Simulation summary

monoclinic (P21/c) Hf0.5Zr0.5O2 with Ga on 6.25% of the cation sites and P on 6.25% of the cation sites, stress-free, one quasi-random Hf14Zr14Ga2P2O64 cell by r²SCAN+rVV10 → one third of the trace of the static dielectric tensor at fixed strain 19.9, lowest principal static dielectric constant at constant strain 16.0, intermediate principal clamped static permittivity ε^S 20.5, highest principal component of the static clamped-strain permittivity 23.2
Hf₀.₂₅Zr₀.₇₅O₂:Ga (12.5 cat%) in the monoclinic P21/c phase with compensating V_O on 3.12% of sites, relaxed lattice parameters and positions (zero stress), one Zr₂₁Hf₇Ga₄O₆₂ SQS, no configurational averaging by r²SCAN+rVV10 → one third of the trace of the static dielectric tensor at fixed strain 18.3, lowest principal static dielectric constant at constant strain 16.0, intermediate principal clamped static permittivity ε^S 18.6, highest principal component of the static clamped-strain permittivity 20.4
monoclinic Hf₀.₅Zr₀.₅O₂, space group P21/c, with Sc on 12.5% and W on 6.25% of cation sites, relaxed lattice parameters and positions (zero stress), one Hf₁₃Zr₁₃Sc₄W₂O₆₄ SQS, no configurational averaging by hybrid DFT (HSE06) → one third of the trace of the static dielectric tensor at fixed strain 19.2, lowest principal static dielectric constant at constant strain 15.7, intermediate principal clamped static permittivity ε^S 19.8, highest principal component of the static clamped-strain permittivity 22.1